Calculated properties

Compound & Symmetry & Method & Result \\
\hline
Ag2HgGeS4 & Pc, no. 7 & DFT-HSE06 & theoretical Eg (direct) 1.54 eV; theoretical band gap including spin-orbit coupling 1.53 eV; theoretical smallest direct gap including spin–orbit coupling (SOC) 1.53 eV \\
Ba2Ni3CuSi2 & P3m1, no. 156 & DFT-r2SCAN & average Bader volume of Ba 28.1 Å^3; average Bader volume of Ni 16.3 Å^3; average Bader volume of Cu 16.1 Å^3; average Bader volume of Si 19.7 Å^3 \\
MgZrS3 & P2_1/m, no. 11 & DFT-r2SCAN & shortest Mg–S bond length 2.48 Å; shortest Zr–S bond length 2.48 Å \\
Rb2Cd(CO3)2 & R-3m, no. 166 & DFT-r2SCAN & formation enthalpy -1.70 eV/atom \\
Zr8Rh3Cu & P4/mmm, no. 123 & DFT-r2SCAN & average QTAIM charge of Rh -1.68 e; average QTAIM charge of Cu -1.21 e \\
CuHgF4 & I4/mcm, no. 140 & r²SCAN+U & EFG Vzz (Cu) -16.7 ×10²¹ V/m²; η of the EFG at Cu 0.06; magnitude of e²qQ/h at the Cu site 88.8 MHz; highest zero-field quadrupole resonance frequency of the Cu nuclei 44.4 MHz; EFG Vzz (F) -7.95 ×10²¹ V/m²; η of the EFG at F 0.88 \\
CeOs2Si2 & I4/mmm, no. 139 & DFT-r2SCAN & volume per atom 17.2 Å3/atom \\
CsTl2PaI8 & P2/m, no. 10 & r²SCAN+rVV10 & formation enthalpy -1.03 eV/atom \\
Y6Ru5Au & Immm & DFT-r2SCAN & average interband ε₂ between 800 and 2500 nm 28 \\
Hf4MnNiP2 & Pm, no. 6 & DFT-r2SCAN & electronic DOS at the Fermi energy 0.41 per eV per atom \\
Mn5Si & C2/m & DFT-r2SCAN & manganese 3d occupation number per atom 5.8; EF-referenced center of mass of the occupied Mn 3d partial DOS -2.79 eV; silicon 3p occupation number per atom 3.4; EF-referenced center of mass of the occupied Si 3p partial DOS -4.30 eV \\
beryllium perrhenate (BeRe2O8) & P-3m1, no. 164 & r²SCAN+rVV10 & in-plane (ab) electron effective mass 3.8 mₑ; conduction-band effective mass along c 4.6 mₑ \\
Sc4AsTe2Se & P2/m, no. 10 & DFT-r2SCAN & C44 59.6 GPa; C55 58.8 GPa; C66 47.5 GPa; C15 -18.5 GPa; C25 18.4 GPa; C35 -0.3 GPa \\
Y6PdAu5 & Cmmm, no. 65 & DFT-r2SCAN & theoretical band gap including spin-orbit coupling 0.00 eV \\
YSb3S6 & P21/m & r²SCAN+rVV10 & Pugh's ratio B/G 1.71; longitudinal sound velocity vL 3.74 km s⁻¹; speed of sound (transverse waves) 2.14 km s⁻¹; average speed of sound 2.38 km s⁻¹; Debye temp. 244 K; κ_min 0.53 W/(m K) \\
SrTaO3 & P4/mbm & DFT-r2SCAN & C11 267 GPa; C12 140 GPa; C13 123 GPa; C33 399 GPa; C44 62.0 GPa; C66 150 GPa \\